transition-state theory on rev-vdW-DF2//r2SCAN+rVV10 run on NH2/NH-terminated amorphous Si3N4 (4.3 NH2/nm², 4.3 NH/nm²), reaction C2H3O2* + H2O → AcOH + OH* at a full inhibitor layer of acetic acid (bound by AcOH + NH2* → C2H3O2* + NH3; 4.3 per nm²), A = 1.16 nm², P = 10 Pa (remark: r2SCAN+rVV10 missed its lab check on layers' densities and losses; its edge-sharing tetrahedra may be unusually reactive; one patch of a glass that a learned potential made; the loss may only thin the layer; the saddle covers only part of the step; the slab has a lower form; the top comes before the co-reactant splits) finished: lg(r_net / s⁻¹) per site, competing pathways excluded, T = 150 °C = -4.9, lg(r_net / s⁻¹) per site, competing pathways excluded, T = 250 °C = -4.0, lg(r_net / s⁻¹) per site, competing pathways excluded, T = 350 °C = -3.4, lg(r_net / s⁻¹) per site, competing pathways excluded, T = 450 °C = -2.9
transition-state theory on r2SCAN+rVV10 run on clean ruthenium (0001) surface, reaction RuO4 → RuO3* + O* at a full inhibitor layer of iodoethane (bound by EtI → C2H4* + I* + ½ H2; 2.5 per nm²), A = 1.57 nm², P = 10 Pa (remark: not checked against measurements; from a constrained structure, not a true saddle; the inhibitors move aside, over an unknown barrier; with estimated vibrations) finished: lg(r_net / s⁻¹) per site, competing pathways excluded, T = 150 °C = 4.3, lg(r_net / s⁻¹) per site, competing pathways excluded, T = 250 °C = 4.3, lg(r_net / s⁻¹) per site, competing pathways excluded, T = 350 °C = 4.2
transition-state theory on optB88-vdW//r2SCAN+rVV10 run on methylated amorphous SiO2 (a model of SiOCH), with 2.8 Si-CH3 and 1.4 OH per nm², reaction O-[C3H9Si]* + AlCl3 → O-AlCl2* + [C3H9Si]Cl at a full inhibitor layer of (dimethylamino)trimethylsilane (bound by SiMe3(NMe2) + H* → SiC3H9* + C2H7N; 0.7 per nm²), 1.45 nm² cell, gas at 10 Pa (remark: not checked against measurements; one patch of a glass that a learned potential made; the slab may have a lower form; with estimated vibrations) finished: lg(r_net / s⁻¹) per site, competing pathways excluded, T = 150 °C = -2.5, lg(r_net / s⁻¹) per site, competing pathways excluded, T = 250 °C = -1.9, lg(r_net / s⁻¹) per site, competing pathways excluded, T = 350 °C = -1.7
transition-state theory on rev-vdW-DF2//r2SCAN+rVV10 run on clean tungsten (110) surface, reaction MoF6 → MoF5* + F* at a full inhibitor layer of butanethiol (bound by BuSH → C4H9* + S* + ½ H2; 2.7 per nm²), A = 1.48 nm², P = 10 Pa (remark: not checked against measurements; a higher saddle may lie on the way; an unconfirmed saddle; its electronic state is in doubt; the inhibitors move aside, over an unknown barrier; the product can fall back, so it assumes a further step that takes 1 s; with estimated vibrations) finished: lg(r_net / s⁻¹) per site, competing pathways excluded, T = 250 °C = 3.4, lg(r_net / s⁻¹) per site, competing pathways excluded, T = 400 °C = 1.5, lg(r_net / s⁻¹) per site, competing pathways excluded, T = 550 °C = -1.0
transition-state theory on r2SCAN+rVV10 run on non-crystalline Al2O3 with 7.2 surface OH groups per square nanometer, reaction TiCl4 → TiCl3* + Cl*, A = 1.11 nm², P = 10 Pa (remark: this method missed its lab check on sticking probabilities; an unconfirmed saddle; one patch of a glass that a learned potential made; other bonds change too; the product can fall back, so it assumes a further step that takes 1 s; the saddle may be that of another motion; the slab has a lower form; with estimated vibrations) finished: lg(r_net / s⁻¹) per site, competing pathways excluded, T = 150 °C = -3.5, lg(r_net / s⁻¹) per site, competing pathways excluded, T = 250 °C = -3.0, lg(r_net / s⁻¹) per site, competing pathways excluded, T = 350 °C = -4.1, lg(r_net / s⁻¹) per site, competing pathways excluded, T = 450 °C = -5.5
transition-state theory on rev-vdW-DF2//r2SCAN+rVV10 run on amorphous HfO2 with 6.7 OH per nm², reaction [C6H6N]* + HfCl4 → Cl* + [C6H6N]HfCl3 at a full inhibitor layer of aniline (bound by aniline + OH* → C6H6N* + H2O; 4.2 per nm²), 1.19 nm² cell, gas at 10 Pa (remark: not checked against measurements; from a constrained structure, not a true saddle; one patch of a glass that a learned potential made; with estimated vibrations) finished: lg(r_net / s⁻¹) per site, competing pathways excluded, T = 150 °C = -11.3, lg(r_net / s⁻¹) per site, competing pathways excluded, T = 250 °C = -9.5, lg(r_net / s⁻¹) per site, competing pathways excluded, T = 350 °C = -8.3